{"compound": "L12 TiPd3", "space_group": "Pm-3m", "system": "-3% uniaxial strain along [111]", "method": "DFT-HSE06", "calculated band-gap energy [eV]": 0.00}
{"compound": "Ti2WIn", "space_group": "P4/mmm", "system": "+1% uniaxial strain along [110]", "method": "TM", "calculated band-gap energy [eV]": 0.00}